Relaxed structures from a DFT study of a free-standing 0.77 nm diameter [10-10] nanowire of Re (P63/mmc); 15 atoms per repeat

They can include metastable forms, forms that only their symmetry keeps from distorting, and reference structures, such as a clean host or a free molecule. Many lattices were held, and may come from another functional.

A wire (15 Re atoms), relaxed in PBEsol:
15
Lattice="4.7774 0 0 0 18.1 0 0 -9.05 15.6751" pbc="T F F"
Re 3.108 2.072 5.632
Re 3.108 6.978 5.632
Re 3.146 4.525 5.68
Re 0.831 3.147 5.792
Re 0.831 5.903 5.792
Re 1.722 1.876 7.838
Re 3.927 2.963 7.838
Re 1.689 4.525 7.838
Re 3.927 6.087 7.838
Re 1.722 7.174 7.838
Re 0.831 3.147 9.883
Re 0.831 5.903 9.883
Re 3.108 2.072 10.043
Re 3.146 4.525 9.995
Re 3.108 6.978 10.043

A wire (15 Re atoms), relaxed in r2SCAN:
15
Lattice="4.7774 0 0 0 18.1 0 0 -9.05 15.6751" pbc="T F F"
Re 3.109 2.072 5.618
Re 3.109 6.978 5.618
Re 3.152 4.525 5.672
Re 0.835 3.14 5.795
Re 0.835 5.91 5.795
Re 1.715 1.856 7.838
Re 3.917 2.928 7.838
Re 1.691 4.525 7.838
Re 3.917 6.122 7.838
Re 1.716 7.194 7.838
Re 0.835 3.14 9.88
Re 0.835 5.91 9.88
Re 3.152 4.525 10.003
Re 3.109 2.072 10.057
Re 3.109 6.978 10.057
